Formula & Space group & Theory & Lightness in the CIE L*a*b* color space & Color coordinate a* & CIELAB b* & C* \\
\hline
CaSc2AlO & P4/mmm, tetragonal & r²SCAN & 79 & 2 & 5 & 5 \\
HfZrMoCu & F-43m, cubic & r²SCAN & 82 & -2 & 15 & 15 \\
YMo2Ge2C & P4/mmm, tetragonal & r²SCAN & 77 & 2 & 7 & 7 \\
LaMgBi2 & P4/nmm, tetragonal & r2SCAN+rVV10 & 72 & -4 & -6 & 7 \\
La4PTe3 & R-3m, rhombohedral & r2SCAN+rVV10 & 49 & -3 & -10 & 11 \\
Ba2Au2BiSb & P-6m2 & r2SCAN+rVV10 & 76 & -1 & 9 & 9 \\
BiSbAs & C2/m & r2SCAN+rVV10 & 83 & 1 & -5 & 5 \\
Mg3Zn2As4 & C2/m & r²SCAN & 67 & 0.00 & -6 & 6 \\
Sr2Rh5Sn4 & Fmmm & r²SCAN & 76 & 2 & 7 & 7 \\
Sr2Pd6AlSi & C2/m, monoclinic & r²SCAN & 76 & 1 & -4 & 4 \\
Ca3Pd2Ag4 & C2/m & r²SCAN & 80 & 5 & 11 & 12 \\
GdCoC & P4_2/mmc, tetragonal & r²SCAN & 74 & 0.00 & 2 & 2 \\